Within MACE-MPA-0 (machine-learned potential), Ti2IrGe2 [P4/mbm, #127] is found to have an elastic constant C44 of 104.2 GPa, a Poisson's ratio (Hill average) of 0.295, a longitudinal speed of sound in a polycrystal of 5.637 km/s, a transverse speed of sound in a polycrystal of 3.039 km/s and an elastic Debye temperature of 405.8 K.

ScAgGe2 [P4/nmm] was studied in PET-MAD-S 1.6 (machine-learned potential), where its elastic constant C44 equals 48.19 GPa, its Poisson's ratio (Hill average) equals 0.288, its longitudinal speed of sound in a polycrystal equals 4.641 km/s, its transverse speed of sound in a polycrystal equals 2.533 km/s and its elastic Debye temperature equals 320.5 K.

Within SevenNet-l3i5 (machine-learned potential), Sr2Ti2O5 [P4/mmm, #123] is found to have an elastic constant C44 of 52.18 GPa, a Poisson's ratio (Hill average) of 0.266, a longitudinal speed of sound in a polycrystal of 6.471 km/s, a transverse speed of sound in a polycrystal of 3.655 km/s and an elastic Debye temperature of 509.3 K.

Within PET-OMat-S (machine-learned potential), CoPtNi2Cu4 [I4mm, #107] is found to have an elastic constant C44 of 94.75 GPa, a Poisson's ratio (Hill average) of 0.343, a longitudinal speed of sound in a polycrystal of 4.864 km/s, a transverse speed of sound in a polycrystal of 2.381 km/s and an elastic Debye temperature of 348.0 K.

Within PET-MAD-S 1.6 (machine-learned potential), Mo6SnGa [P4/mmm, #123] is found to have an elastic constant C44 of 82.54 GPa, a Poisson's ratio (Hill average) of 0.362, a longitudinal speed of sound in a polycrystal of 5.288 km/s, a transverse speed of sound in a polycrystal of 2.461 km/s and an elastic Debye temperature of 327.8 K.

Within DFT (r2SCAN), ReRu3 [P63/mmc] is found to have an elastic constant C44 of 212.1 GPa, a Poisson's ratio (Hill average) of 0.246, a longitudinal speed of sound in a polycrystal of 6.612 km/s, a transverse speed of sound in a polycrystal of 3.837 km/s and an elastic Debye temperature of 529.1 K.

Within PET-OMAD-S (machine-learned potential), Y3RhPd2Ga3 [P-62m, #189] is found to have an elastic constant C44 of 45.94 GPa, a Poisson's ratio (Hill average) of 0.349, a longitudinal speed of sound in a polycrystal of 4.299 km/s, a transverse speed of sound in a polycrystal of 2.072 km/s and an elastic Debye temperature of 260.6 K.

Within rVV10, B2 MgLa [Pm-3m, #221] is found to have an elastic constant C44 of 36.59 GPa and a Poisson's ratio (Hill average) of 0.254.

Zr2PtPd3Si4 [P-4m2, #115] was studied in PET-OMat-S (machine-learned potential), where its elastic constant C44 equals 26.86 GPa, its Poisson's ratio (Hill average) equals 0.391, its longitudinal speed of sound in a polycrystal equals 4.976 km/s, its transverse speed of sound in a polycrystal equals 2.107 km/s and its elastic Debye temperature equals 280.1 K.

Within DFT (PBEsol), NaAg3HfTe4 [P-43m] is found to have an elastic constant C44 of 3.00 GPa, a Poisson's ratio (Hill average) of 0.425, a longitudinal speed of sound in a polycrystal of 2.549 km/s, a transverse speed of sound in a polycrystal of 0.922 km/s and an elastic Debye temperature of 99.18 K.

Within SevenNet-l3i5 (machine-learned potential), YLuAu4O8 [I-4] is found to have an elastic constant C44 of 40.34 GPa, a Poisson's ratio (Hill average) of 0.358, a longitudinal speed of sound in a polycrystal of 4.437 km/s, a transverse speed of sound in a polycrystal of 2.085 km/s and an elastic Debye temperature of 297.4 K.

Na2MgGeS4 [I-42m] was studied in PET-MAD-S 1.6+D3(BJ) (machine-learned potential), where its elastic constant C44 equals 10.83 GPa, its Poisson's ratio (Hill average) equals 0.300, its longitudinal speed of sound in a polycrystal equals 4.590 km/s, its transverse speed of sound in a polycrystal equals 2.454 km/s and its elastic Debye temperature equals 300.9 K.